Computed values

With HSE06 hybrid DFT, we obtain for a strontium-on-gallium substitution (SrGa) in β-Ga2O3 (charge +1, spin 1, on the Ga site with 6 O at a mean 2.00 Å, about Cs symmetry, nucleus: Ga with 4 O at 1.81 to 1.89 Å, 1.89 Å from the atom with the most spin, mean of 2 alike) (remark: a lower, rearranged state exists; the isotropic part lacks core polarization) a ⁶⁹Ga A-tensor eigenvalue of least magnitude of -29.3 MHz, a ⁶⁹Ga A-tensor eigenvalue of intermediate magnitude of -30.7 MHz and a principal value of A(⁶⁹Ga) with the greatest magnitude of -31.7 MHz. With HSE06 hybrid DFT, we obtain for a silver-on-gallium substitution (AgGa) in zinc blende AsGa (charge -1, spin 1/2, about C1 symmetry, nucleus: Ga with 4 As at 2.42 to 2.46 Å, 2.42 Å from the atom with the most spin) (remark: sensitive to the k-mesh; the isotropic part lacks core polarization) a ⁶⁹Ga A-tensor eigenvalue of least magnitude of -37.3 MHz, a ⁶⁹Ga A-tensor eigenvalue of intermediate magnitude of -38.0 MHz and a principal value of A(⁶⁹Ga) with the greatest magnitude of -40.1 MHz.